Computed values

According to r²SCAN molecular dynamics, the recoil ejection of Cl from the surface of initially bare cubic TaN(100), then modified (added Cl: 5.2 per nm²) (T = 0 K, cell area A = 0.77 nm², E_recoil = 4.47 eV, outward and ⊥ surface, outermost Cl bound to 1 surface Ta, single trajectory) has an increase in potential energy at t = 10.61 fs of 0.84 eV, an increase in potential energy at t = 23.85 fs of 2.04 eV, an increase in potential energy at t = 40.07 fs of 2.86 eV, an increase in potential energy at t = 59.72 fs of 3.35 eV and an increase in potential energy at t = 82.17 fs of 3.49 eV.

At the RPBE ΔSCF on r²SCAN+rVV10 geometries level, a surface Ru atom (bonded to 6 Al and 4 Ru, and to C and Co of the adsorbate; level with the adsorbate-free surface's top heavy atom) beside intact adsorbed dicobalt hexacarbonyl tert-butylacetylene on bare RuAl(110) surface (θ = 1.00 nm⁻²) (remark: its lab check passed, but had no case like this; partly dissociated, with a bond stretched by over 18%; its calibration, in a metal, may not carry over; at best metastable, as a reacted form is lower) shows a Ru 3d5/2 BE (vs. E_F, one-point calibration to experiment) of 279.00 eV.

According to rev-vdW-DF2, the reaction Ni(tmeda)Cl2* → NiCl2* + tmeda* on Al/Ni-terminated NiAl(110) precovered with 21.9 Ni per nm² (1.64 nm² cell, tmeda: tetramethylethylenediamine) (remark: this method missed its lab check on clean surfaces' barriers; the path may rise further; only an estimate, as no saddle converged) has a transition-state energy relative to the gas-phase reactant of -2.53 eV.

At the RPBE on r²SCAN geometries level, vacancy-assisted Ca migration in V2N (No. 162) (at a V lattice site with a paired V vacancy, rich limits bounded by the pure elements or by spontaneously forming vacancies, no competing compounds included) (remark: the same calculation in r2SCAN missed its lab check; diffusion in real samples may be far faster) shows an activation energy of diffusion with equilibrium vacancies, V-rich of 4.56 eV and an activation energy of diffusion with equilibrium vacancies, N-rich of 3.29 eV.

At the r²SCAN+rVV10 on rev-vdW-DF2 geometries level, an ordered monolayer of the thiol C12H23F3S (R-SH → RS* + H*, R = 12,12,12-trifluorododecyl, H* on a surface anion) on adsorbate-free wurtzite-structure ZnO(10-10) (grafting density 3.98 molecules/nm², 2 per simulation cell) (remark: this kind of calculation missed its lab check; such changes were mostly too negative) shows a work function change upon coating (vacuum level shift, no band bending) of 0.86 eV.

According to HSE06 on r²SCAN geometries, F interstitial at the In-core 90° Shockley partial dislocation in InP (No. 216) (Burgers vector 1/6⟨112⟩, line along ⟨110⟩, glide plane (111), core structure: glide set, with the double-period reconstruction, one defect per 16.7 Å of line) (remark: not checked against measurements) has a stable q (core site, E_F 64% of the way from VBM to CBM) of 1 e, a most stable charge state in the bulk with the Fermi level 64% of the way up the gap of -1 e and a Fermi level above the bulk VBM at which the defect in the bulk changes between charge states +1 and -1 of 0.38 eV.

At the DD-RSH-CAM level, an Au_i center in BiSbTe3 (No. 10) (ordered phase of the alloy) shows a nearest-neighbour distance d_NN of Au (neighbour: Te), charge +1 of 2.62 Å.

At the HSE06+D3(BJ)//r²SCAN+rVV10 level, a single S adatom on clean AlN(10-10) (remark: not checked against measurements) shows an adatom adsorption energy, E_ads = E(slab+atom) − E(slab) − E(atom) of -3.721 eV.

At the HSE06 level, a Si dangling bond (backed by three C) with P in place of the Si near the interface of nitrided SiO2 on the polar faces of 4H-SiC (interface 1 of nitrided SiO2 on Si-face 4H-SiC (0001), 0.7 Å into the 4H-SiC) (remark: one site in one model) shows a net magnetic moment (spin only) in charge state 0 of 0.00 Bohr magnetons, a shortest bond distance from the P atom, to a neighbouring C, charge state 0 of 1.899 Å and an intrinsic atomic orbital charge, P atom, q = 0 of 0.54 e.

According to PBEsol ΔSCF on r²SCAN+rVV10 geometries, a surface Al atom (bonded to 9 Al, and to Cl and Ta of the adsorbate; 0.2 Å above the adsorbate-free surface's top heavy atom) beside intact adsorbed TaCl5 on bare Al(111) (coverage 0.91 per nm²) (remark: its lab check passed, but had no case like this) has an Al 2p3/2 BE (vs. E_F, one-point calibration to experiment) of 72.75 eV and an Al 2p3/2 relative binding energy (substrate line set to zero) of 0.11 eV.

At the RPBE level, Mn at the coherent interface of Ir(111) with Ru(0001) (one solute atom per 0.77 nm², matched at 1:1 surface cells, rotated by 0°, Ru strained by 0.5% and 0.5%) (remark: the same calculation in r2SCAN missed its lab check; an idealized interface, with no sites tried inside the Ru; the conductor would break within itself first) shows a change in Griffith work of interfacial separation per solute atom (Rice-Wang, negative if embrittling), solute on the ruthenium fracture surface of 0.92 eV.

At the ωB97X-D3(BJ) level, the gas-phase insertion reaction of GeH2 with RhCl3 giving Rh(GeH2Cl)Cl2 shows a Hirshfeld atomic charge q(Rh) in the product of 0.35 e and a Hirshfeld atomic charge q(Ge) in the product of 0.28 e.

According to LAK on r²SCAN geometries, a Zn atom (with a share of the trapped electrons; neighbours O at 2.06, 2.09 and 2.10 Å; nearest metal Ga at 2.41 Å; 1.31 Å from the defect) at an O vacancy (charge 0; the missing O was bonded to 2 Ga and 1 Zn; nearest metals Zn at 1.3 Å, Ga at 1.6 Å, Ga at 2.8 Å, Ga at 3.2 Å and Ga at 3.5 Å) in amorphous Ga-Zn-O with Ga:Zn = 2:1 (remark: such values missed their lab check; a learned potential made the glass; includes a lasting rearrangement of the glass) has an electric quadrupole interaction constant C_Q(⁶⁷Zn) of -19.0 MHz and a quadrupole asymmetry parameter η of 0.36.

According to G0W0@ωB97X-D3(BJ)//ωB97X-D3(BJ), gaseous Mo(CO)4(NMe3) (name: tetracarbonyl(trimethylamine)molybdenum) (remark: not checked against measurements) has a binding energy of occupied level 1 counted down from the HOMO, degenerate levels counted once of 7.3 eV, a binding energy of occupied level 2 counted down from the HOMO, degenerate levels counted once of 7.6 eV, a binding energy of occupied level 3 counted down from the HOMO, degenerate levels counted once of 11.0 eV, a binding energy of occupied level 4 counted down from the HOMO, degenerate levels counted once of 13.0 eV, a binding energy of occupied level 5 counted down from the HOMO, degenerate levels counted once of 13.7 eV and a binding energy of occupied level 6 counted down from the HOMO, degenerate levels counted once of 14.0 eV.

According to HSE06 ΔSCF on r²SCAN+rVV10 geometries, an F atom (in F5Mo; bonded to Mo; accepting an H bond from O; one of 4 alike) of reacted MoF6 (split into F5MoO (with O from the slab, on In) and F (on In)) on hydroxylated bixbyite In2O3(111), with 3.4 bridging OH per nm² (coverage 0.56 per nm²) (remark: its lab check passed, but had no case like this; other products may be lower; less sure, as electrons probably drifted into a level that the hole pulls down) has a BE(F 1s) relative to E_vac of the surface prior to adsorption (single-line experimental calibration) of 690.00 eV.

At the HSE06 ΔSCF on r²SCAN+rVV10 geometries level, a surface O atom (bonded to 3 Zr, and to Hf of the adsorbate; 0.5 Å below the adsorbate-free surface's top heavy atom) beside the adsorbed product of the step Hf(NMe2)3* → Hf(NMe2)2* + NMe2* (earlier: Hf(NMe2)4 dissociates at its bond to NMe2) on clean monoclinic ZrO2(-111) surface (θ = 0.75 nm⁻²) (remark: its lab check passed, but had no case like this; the product may have lower forms) shows a BE(O 1s) relative to E_vac of the surface prior to adsorption (single-line experimental calibration) of 536.07 eV and an O 1s relative binding energy (substrate line set to zero) of 0.89 eV.

At the r²SCAN with semicore states level, a Zn atom (bonded to 4 O at 1.90 to 1.99 Å) (the lower in coupling of 2 such) in amorphous In-Zn oxide (In:Zn = 1:2) (defect-free, quenched sample 5) (remark: such values missed their lab check; a learned potential made the glass) shows an electric quadrupole interaction constant C_Q(⁶⁷Zn) of 13.3 MHz.

According to r²SCAN molecular dynamics, the recoil ejection of Se from the surface of WSe2 (monolayer) (7.022 eV recoil of the topmost Se atom (3 Se-W bonds to the surface) at 50° to the outward normal, random open azimuth, 1.51 nm² supercell, 0 K, one trajectory) has a restoring force F acting on the recoiling Se atom at 21.75 fs of 2.72 eV/Å, a restoring force F acting on the recoiling Se atom at 52.2 fs of 0.87 eV/Å, a restoring force F acting on the recoiling Se atom at 91.16 fs of 0.26 eV/Å, a restoring force F acting on the recoiling Se atom at 127.16 fs of 0.17 eV/Å, a restoring force F acting on the recoiling Se atom at 175.16 fs of 0.12 eV/Å and a restoring force F acting on the recoiling Se atom at 217.16 fs of 0.15 eV/Å.

According to r²SCAN+rVV10, initially clean Rh(111) after adsorption of 4.0 Cl atoms per nm² (0.75 nm^2 surface supercell) (remark: r2SCAN+rVV10's magnetism here may be an artefact) has a Bader charge averaged over added chlorine atoms that occupy fcc hollow sites and bind 3 Rh each of -0.41 e and a mean chlorine–rhodium bond length for added chlorine bound to 3 rhodium atoms in a face-centered cubic hollow site of 2.433 Å.

According to r²SCAN+rVV10//rev-vdW-DF2, the decomposition of surface-bound CH2CH(O)CCH to surface-bound CHCCH(CH)O and hydrogen adatom on Ir(100) (remark: the same calculation in rev-vdW-DF2 missed its lab check) has a transition-state energy relative to the adsorbed reactant of 0.45 eV.

According to HSE06, substitutional N on an O site with added H near the amorphous HfO2/amorphous In3GaZn2O8 interface (depth in a-In3GaZn2O8 = 0.5 Å, relative to interface 1) (remark: one site in one model; the glass itself may hold the carrier; the passivant doesn't stay bonded at the defect; includes a wider rearrangement of the stack; this method missed its lab check) has a (+6/0) charge transition level above the a-In3GaZn2O8 VBM of 1.32 eV.

At the r²SCAN ΔSCF on r²SCAN+rVV10 geometries level, a Si atom (in Cl2Si; bonded to 2 Cl, and to 3 Pt of the surface) of reacted Si2Cl6 (split into Cl3Si (on Pt), Cl2Si (on Pt) and Cl (on Pt)) on bare Pt(111) slab (θ = 0.94 nm⁻²) (remark: not checked against measurements; other products may be lower) shows a Si 2p3/2 binding energy shift with respect to Si bound to 3 Cl and another Si in gaseous Si2Cl6 (adsorbate-free surface's work function added) of -2.67 eV, a silicon 2p3/2 binding energy shift excluding final-state relaxation (measured from Si with 3 Cl and one Si as bonded neighbours in Si2Cl6 vapour, aligned to the vacuum level by adding the adsorbate-free work function) of -0.06 eV and a final-state contribution ΔE_final to the Si 2p3/2 BE shift from Si bonded to 3 Cl and Si in gaseous Si2Cl6 (vacuum-referenced by adding the adsorbate-free surface's work function) of -2.61 eV.

According to r²SCAN, a Ga atom (bonded to 4 O; 2.87 Å from the defect) at an O vacancy with one H 2.3 Å away (charge -1; as H on metal; the missing O was bonded to 3 In; the metals nearest to the vacant site are In at 1.5 Å, In at 1.9 Å, In at 2.3 Å, In at 3.1 Å and In at 3.5 Å) in a-InGaZnO (In:Ga:Zn = 10:1:1) (remark: such values missed their lab check; a learned potential made the glass; it may ionize in a larger cell; metals trap two of the electrons, and in HSE06 such forms are almost never as stable as charge +1) has a gallium-71 quadrupolar coupling C_Q of -10.0 MHz and a quadrupole asymmetry parameter η of 0.89.

According to HSE06 (relaxed in HSE06) + transition-state theory with r²SCAN prefactors, a-In-Ga-O (In:Ga = 1:1) containing an H_i defect (180-atom supercell, sample 4) (remark: a learned potential made the glass; the activation energy is too high, to judge by measurements) has a log10(D [cm²/s]) (q = +1, T = 100 °C) of -17.9 and a log10(D [cm²/s]) (q = +1, T = 200 °C) of -14.4.